{"compound": "HfZr3Zn8", "space_group": "P3m1", "system": "neutral Zr vacancy (next to 1 Hf, 12 Zn and 3 Zr), 36-atom cell, from the pure elements", "method": "HSE06", "remark": "doubtful: it includes the strain energy of another functional's geometry", "defect formation enthalpy ΔHf [eV]": 1.5}